L10 manganese aluminum; r2SCAN+SOC; net magnetic moment μ 1.36 μB per atom
Mn₂OsSn (space group F4̄3m); TM; net magnetic moment μ 1.77 μB per atom
FeCo2AlC (space group P4/mmm), -1% biaxial strain in the (100) plane; DFT-r2SCAN; net magnetic moment μ 0.78 μB per atom
HI₂Nd (space group P6₃/mmc); HSE06+D3(BJ); net magnetic moment μ 0.75 μB per atom
GdHS (space group P6₃/mmc); DFT-PBEsol; net magnetic moment μ 2.33 μB per atom
Ge₃OsSm (space group I4mm); DFT-r2SCAN; net magnetic moment μ 1.13 μB per atom
Mo5WCo2 (space group P-4m2); DFT-PBEsol; net magnetic moment μ 0.32 μB per atom
EuLaPo₂ (space group P4/mmm), +0.75% shear strain between [001] and [100]; DFT-PBEsol; net magnetic moment μ 1.76 μB per atom
CHf₃N₃V (space group I4mm); DFT-HSE06 (remark: not the ground state); net magnetic moment μ 0.29 μB per atom
NiCN₂ (nickel carbodiimide) (space group Cmcm); HSE12s; net magnetic moment μ 0.00 μB per atom
Fe₃V (space group Pm3̄m); EV93 (remark: doubtful); net magnetic moment μ 1.19 μB per atom
MgMnSn (space group P4/nmm); DFT-PBEsol; net magnetic moment μ 0.80 μB per atom